ωB97M-V/SMD//B3LYP-D4 run on the third transition state in the aqueous cleavage of the Si-O bond of SiH(OH)2-OSiH3 (a cluster model of hydrogen silsesquioxane) by HF, 3 further explicit waters, etchant at 1 mol/L, associative path; at this point: Si-O breaks finished: Si-O Wiberg bond order (bond to the leaving group) = 0.20, intrinsic atomic orbital charge on the central Si = 1.71 e, intrinsic atomic orbital charge on the leaving O = -0.88 e
ωB97M-V/SMD//B3LYP-D4 run on TS1 of Si(OSiH₃)₂F-OSiH₃ + H2O (Si–O scission, HF-assisted, aqueous, SiO₂ cluster model), 3 further explicit waters, etchant at 1 mol/L, associative path; at this point: Si-O forms finished: Si-O Wiberg bond order (bond to the leaving group) = 0.69, intrinsic atomic orbital charge on the central Si = 1.95 e, intrinsic atomic orbital charge on the leaving O = -1.00 e, Si-O Wiberg bond order (forming bond) = 0.21
ωB97M-V/SMD//B3LYP-D4 run on first transition structure for hydrolytic scission of the Si-O bond of Si(OH)₃-OSiH₃, a molecular model of SiO₂, in water, 6 further explicit waters, in pure water, associative path; at this point: Si-O forms and H transfer finished: Si-O Wiberg bond order (bond to the leaving group) = 0.54, intrinsic atomic orbital charge on the central Si = 1.86 e, intrinsic atomic orbital charge on the leaving O = -1.01 e, Si-O Wiberg bond order (forming bond) = 0.47
ωB97M-V/SMD//B3LYP-D4 run on first transition state in the aqueous cleavage of the Si-O bond of Si(OH)2F-OSi(OH)3 (a cluster model of SiO2) by F⁻ with NH4⁺, 3 further explicit waters, etchant at 1 mol/L, its parts already together, associative path; at this point: Si-F forms finished: Si-O Wiberg bond order (bond to the leaving group) = 0.72, intrinsic atomic orbital charge on the central Si = 1.97 e, intrinsic atomic orbital charge on the leaving O = -1.02 e, Si-F Wiberg bond order (forming bond) = 0.17
ωB97M-V/SMD//B3LYP-D4 run on first transition state in the aqueous cleavage of the Si-O bond of Si(OH)2-O in the ring Si(OH)2O(SiH2O)3 (a cluster model of SiO2) by water (helped by H3PO4), 3 further explicit waters, etchant at 1 mol/L, associative path; at this point: Si-O forms and H transfer finished: Si-O Wiberg bond order (bond to the leaving group) = 0.51, intrinsic atomic orbital charge on the central Si = 1.86 e, intrinsic atomic orbital charge on the leaving O = -0.99 e, Si-O Wiberg bond order (forming bond) = 0.48
ωB97M-V/SMD//B3LYP-D4 run on transition state in the aqueous cleavage of the Si-O bond of Si(CH3)3-OSiH3 (a cluster model of a low-k organosilicate) by H3PO4 with H3O⁺, 3 further explicit waters, etchant at 1 mol/L, its parts already together, direct path with no adduct; at this point: Si-O forms, Si-O breaks and 2 H transfers finished: Si-O Wiberg bond order (bond to the leaving group) = 0.42, intrinsic atomic orbital charge on the central Si = 1.50 e, intrinsic atomic orbital charge on the leaving O = -0.85 e, Si-O Wiberg bond order (forming bond) = 0.20
ωB97M-V/SMD//B3LYP-D4 run on the first transition state in the aqueous cleavage of the Si-O bond of SiF3-OSiH3 (a cluster model of SiO2) by HCl, 3 further explicit waters, etchant at 1 mol/L, its parts already together, associative path; at this point: Si-O forms finished: Si-O Wiberg bond order (bond to the leaving group) = 0.77, intrinsic atomic orbital charge on the central Si = 2.07 e, intrinsic atomic orbital charge on the leaving O = -1.02 e, Si-O Wiberg bond order (forming bond) = 0.24
ωB97M-V/SMD//B3LYP-D4 run on third transition state in the aqueous cleavage of the Si-O bond of SiH2(OSiH3)-OSiH3 (a cluster model of hydrogen silsesquioxane) by water, 3 further explicit waters, in pure water, associative path; at this point: Si-O breaks and H transfer finished: Si-O Wiberg bond order (bond to the leaving group) = 0.39, intrinsic atomic orbital charge on the central Si = 1.35 e, intrinsic atomic orbital charge on the leaving O = -0.95 e